DFT results

second transition state in the aqueous cleavage of the Sn-O bond of Sn(CH3)(OH)2-OSn(OH)2CH3 (a cluster model of a tin-oxo resist) by H2SO4, 3 further explicit waters, etchant at 1 mol/L, its parts already together, a path on which the metal first binds the new group; at this point: Sn-O breaks by B3LYP-D4/C-PCM => length of the Sn–O bond to the leaving group 3.030 Å, imaginary-mode frequency νi (magnitude) 65 cm^-1
third transition state in the aqueous cleavage of the Sn-O bond of Sn(OH)3-OGa(OH)2(H2O) (a cluster model of an oxide of In, Ga, Zn or Sn, such as IGZO or ITO) by oxalic acid, 3 further explicit waters, etchant at 1 mol/L, a path on which the metal first binds the new group; at this point: Sn-O breaks by B3LYP-D4/C-PCM => length of the Sn–O bond to the leaving group 3.615 Å, imaginary-mode frequency νi (magnitude) 69 cm^-1
first transition state in the aqueous cleavage of the Sn-O bond of Sn(OH)3-OIn(OH)2(H2O) (a cluster model of an oxide of In, Ga, Zn or Sn, such as IGZO or ITO) by HF with H3O⁺, 3 further explicit waters, etchant at 1 mol/L, its parts already together, a path on which the metal first binds the new group; at this point: Sn-F forms by B3LYP-D4/C-PCM => length of the Sn–O bond to the leaving group 2.097 Å, imaginary-mode frequency νi (magnitude) 84 cm^-1, forming Sn–F bond distance 3.048 Å, entering group–reaction centre–leaving group angle 84 degrees
third transition state in the aqueous cleavage of the Sn-O bond of Sn(OH)3-OGa(OH)2(H2O) (a cluster model of an oxide of In, Ga, Zn or Sn, such as IGZO or ITO) by HCl, 3 further explicit waters, etchant at 1 mol/L, its parts already together, a path on which the metal first binds the new group; at this point: Sn-O breaks by B3LYP-D4/C-PCM => length of the Sn–O bond to the leaving group 3.359 Å, imaginary-mode frequency νi (magnitude) 179 cm^-1
first intermediate in the aqueous cleavage of the Sn-O bond of Sn(OH)3-OSn(OH)3 (a cluster model of SnO2) by F⁻, 6 further explicit waters, etchant at 1 mol/L, a path on which the metal first binds the new group; at this point: with the bond whole and a new group other than water on the metal by B3LYP-D4/C-PCM => length of the Sn–O bond to the leaving group 2.124 Å, Sn–F distance to the incoming group 2.050 Å, angle between the newly formed bond and the leaving-group bond 85 degrees
second intermediate in the aqueous cleavage of the Sn-O bond of Sn(OH)3-OSi(OH)3 (a cluster model of a silicate of Sn) by H3PO4, 3 further explicit waters, etchant at 1 mol/L, a path on which the metal first binds the new group; at this point: with the bond whole and a new group other than water on the metal by B3LYP-D4/C-PCM => length of the Sn–O bond to the leaving group 2.233 Å
first transition state in the aqueous cleavage of the Sn-O bond of Sn(OH)3-OSi(OH)3 (a cluster model of a silicate of Sn) by HF, 3 further explicit waters, etchant at 1 mol/L, a path on which the metal first binds the new group; at this point: Sn-F forms and 2 H transfers by B3LYP-D4/C-PCM => length of the Sn–O bond to the leaving group 2.048 Å, imaginary-mode frequency νi (magnitude) 61 cm^-1, forming Sn–F bond distance 2.857 Å, entering group–reaction centre–leaving group angle 86 degrees
TS2 (Sn(OH)3-OSn(OH)3 + H3PO4, Sn–O cleavage, SnO2 cluster model, aq.), 3 further explicit waters, etchant at 1 mol/L, a path on which the metal first binds the new group; at this point: 2 H transfers by B3LYP-D4/C-PCM => length of the Sn–O bond to the leaving group 2.181 Å, imaginary-mode frequency νi (magnitude) 656 cm^-1
second transition state in the aqueous cleavage of the Sn-O bond of Sn(CH3)(OH)2-OSn(OH)2CH3 (a cluster model of a tin-oxo resist) by HF with H3O⁺, 3 further explicit waters, etchant at 1 mol/L, its parts already together, a path on which the metal first binds the new group; at this point: Sn-O breaks by B3LYP-D4/C-PCM => length of the Sn–O bond to the leaving group 2.876 Å, imaginary-mode frequency νi (magnitude) 67 cm^-1
first transition state for cleavage of the Sn–O bond in the SnO2 cluster model Sn(OH)3-OSn(OH)3 by HF2⁻ in aqueous solution, 3 further explicit waters, etchant at 1 mol/L, a path on which the metal first binds the new group; at this point: Sn-F forms and H transfer by B3LYP-D4/C-PCM => length of the Sn–O bond to the leaving group 2.104 Å, imaginary-mode frequency νi (magnitude) 59 cm^-1, forming Sn–F bond distance 3.317 Å, entering group–reaction centre–leaving group angle 77 degrees
gaseous Sn(OSiMe3)4 by PBE0-D3(BJ) => r(Sn-O) between the central atom and the ligand 1.929 Å, q_IAO of the central Sn 1.85 e, net Bader charge on the Sn center 2.54 e
gaseous Sn(dmamp)⁺, singlet, cation of: (1-dimethylamino-2-methyl-2-propoxo)tin by ωB97X-D3(BJ) => Sn-O internuclear distance 1.931 Å, Sn-N internuclear distance 2.298 Å, N–Sn–O angle 81 degrees
the second transition state in the aqueous cleavage of the Sn-O bond of Sn(OH)3-OSn(OH)2CH3 (a cluster model of a tin-oxo resist) by HF, 3 further explicit waters, etchant at 1 mol/L, a path on which the metal first binds the new group; at this point: H transfer by B3LYP-D4/C-PCM => length of the Sn–O bond to the leaving group 2.097 Å, imaginary-mode frequency νi (magnitude) 316 cm^-1
first transition state (TS1) in the aqueous reaction of F⁻ with Sn(OH)3-OSn(OH)3 (SnO2 model cluster, Sn-O scission), 6 further explicit waters, etchant at 1 mol/L, a path on which the metal first binds the new group; at this point: Sn-F forms and H transfer by B3LYP-D4/C-PCM => length of the Sn–O bond to the leaving group 2.096 Å, imaginary-mode frequency νi (magnitude) 115 cm^-1, forming Sn–F bond distance 2.944 Å, entering group–reaction centre–leaving group angle 83 degrees
the first transition state in the aqueous cleavage of the Sn-O bond of Sn(OH)3-OSn(OH)3 (a cluster model of SnO2) by acetic acid, 3 further explicit waters, etchant at 1 mol/L, a path on which the metal first binds the new group; at this point: Sn-O forms by B3LYP-D4/C-PCM => length of the Sn–O bond to the leaving group 2.141 Å, imaginary-mode frequency νi (magnitude) 34 cm^-1, forming Sn–O bond distance 2.933 Å, entering group–reaction centre–leaving group angle 100 degrees